{"compound": "triclinic Sb4O7", "space_group": "No. 2", "method": "r2SCAN", "me* (19° from [001]) [m₀]": 0.80, "effective mass of electrons at an angle of 21° to [11−1] [m₀]": 0.89, "electron effective mass at 15° from the normal to the bc plane [m₀]": 1.6}
{"compound": "monoclinic Fe(NH3)2C2O4", "space_group": "No. 15", "method": "r2SCAN+U+rVV10", "c-axis electron effective mass [m₀]": 2.4, "me*[010] [m₀]": 7.1}
{"compound": "orthorhombic BaBi(SeO3)2Cl", "space_group": "No. 36", "method": "r2SCAN", "electron effective mass me* along the a direction [m₀]": 0.72, "c-axis electron effective mass [m₀]": 2.8, "me*[010] [m₀]": 14}
{"compound": "monoclinic C6H14Cl2CuN6O4", "space_group": "No. 14", "method": "r2SCAN+rVV10", "c-axis electron effective mass [m₀]": 16}
{"compound": "rhombohedral Ra2BiI", "space_group": "No. 166", "method": "r2SCAN+rVV10", "me* in the ab plane [m₀]": 0.41, "c-axis electron effective mass [m₀]": 0.39}
{"compound": "orthorhombic Rb2P2S6", "space_group": "No. 71", "method": "r2SCAN+rVV10", "c-axis electron effective mass [m₀]": 0.61, "electron effective mass me* along the a direction [m₀]": 0.74, "me*[010] [m₀]": 2.8}
{"compound": "orthorhombic RbTmZnTe3", "space_group": "No. 63", "method": "r2SCAN+rVV10", "electron effective mass me* along the a direction [m₀]": 0.20, "c-axis electron effective mass [m₀]": 0.98, "me*[010] [m₀]": 3.1}
{"compound": "monoclinic Rb3PrNd2Te6", "space_group": "No. 12", "method": "r2SCAN+rVV10", "me*[010] [m₀]": 0.42, "electron effective mass me* along the a direction [m₀]": 0.42, "out-of-plane (⊥ ab) electron effective mass m* [m₀]": 0.72}
{"compound": "Rb2Cr2GeSe6", "space_group": "C2/m", "method": "r2SCAN+rVV10", "me*[010] [m₀]": 1.0, "electron mass 2° off the a-axis [m₀]": 1.1, "electron effective mass at 2° from c* [m₀]": 11}
{"compound": "triclinic C5H11NO5S", "space_group": "No. 2", "method": "r2SCAN+rVV10", "effective mass of electrons at an angle of 19° to [1−1−1] [m₀]": 1.1, "electron mass 25° off the a-axis [m₀]": 1.9, "me* at 13° from the (010) plane normal [m₀]": 5.0}
{"compound": "triclinic C18H18Bi2Br6S4", "space_group": "No. 2", "method": "r2SCAN+rVV10", "effective mass of electrons at an angle of 21° to [1−1−1] [m₀]": 0.67, "effective mass of electrons at an angle of 20° to [111] [m₀]": 1.9, "effective mass of electrons at an angle of 18° to [01−1] [m₀]": 31}
{"compound": "trigonal NaLuTe2", "space_group": "No. 164", "method": "r2SCAN+rVV10", "me* in the ab plane [m₀]": 0.42, "c-axis electron effective mass [m₀]": 5.1}